Simulation summary

With r2SCAN, we obtain for magnesite (magnesium carbonate) a total magnetic moment per atom of 0.00 μB/atom.

With r2SCAN, we obtain for HfCu2As2 (space group P-3m1) a density ρ of 8.93 g/cm³, an E_hull (compound itself excluded from the hull) of 10 meV atom⁻¹, a cohesive energy per atom of 4.47 eV/atom and a density of states at the Fermi level of 0.12 per eV per atom.

Calculations on Ni3Pd2 (space group R-3m) with r2SCAN yield an E_f of 0.07 eV/atom.

Calculations on K₂Y₄C₆Te₅ (space group #164) with r2SCAN+rVV10 yield a V/N of 22.9 A^3/atom.

With derived from HSE06, and from the study of self-trapping (r2SCAN+rVV10, with the carrier's self-interaction removed), we obtain for LiMgVO₄ (space group #63) a calculated Eg − STH level depth of 3.43 eV.

With HSE06, we obtain for Be₃AlPON₄ (space group #4) a calculated smallest valence-to-conduction band separation at the same k-point of 7.22 eV.

Calculations on Y₂Ti₃O₇S₂(001) surface (space group #38) with r2SCAN yield a specific surface energy of 0.33 J/m2.

Calculations on Ba₄ZnO(111) surface (space group #129) with r2SCAN yield a workfunction of 2.41 eV.